{"compound": "CoFe2Ni", "space_group": "No. 123", "method": "EAM (force field)", "remark": "doubtful: it relaxed to a cell whose proportions differ from the given one's by over 8%", "elastic constant C44 [GPa]": 116.0, "Poisson's ratio (Hill average)": 0.345}
{"compound": "Ta2Nb5C7", "space_group": "C2/m", "system": "C2/m order with 38% unlike pairs", "method": "PW91", "calculated band gap [eV]": 0.00}
{"compound": "FeNi3Pd3Ti", "space_group": "No. 115", "system": "constrained to the MnFePd3Ni3 lattice", "method": "GGA-PBEsol", "density of states within about 0.2 eV of the Fermi level [states/eV per atom]": 0.501, "spin polarisation near the Fermi level [%]": -48.94, "largest spin moment on one atom [μB]": 3.125}
{"compound": "Ag2KPS4", "space_group": "No. 121", "method": "GGA-PBE", "remark": "without LO-TO splitting", "highest zone-center phonon frequency [cm⁻¹]": 497}